Simulation summary

DFT-LDA predicts that Al₂SbAs [P-4m2] has a mixing enthalpy with respect to F-43m AlAs and F-43m AlSb of 33.61 meV atom⁻¹.